First-principles data

formula  space group  case  theory  result
MnIr₂Al  Fm3̄m  cell parameters taken from MnCo₂Al  vdW-DF2  N(E) within ~0.2 eV of E_F 0.561 states/eV per atom; Fermi velocity averaged over the Fermi surface 2.428 10⁵ m/s; spin polarization ratio near the Fermi energy 93.27 %; largest atomic spin magnetic moment 3.127 μ_B
Zr₃SSeTe₄  P3m1  (0001) in-plane biaxial strain of -2%  r2SCAN meta-GGA  N(E) within ~0.2 eV of E_F 0.202 states/eV per atom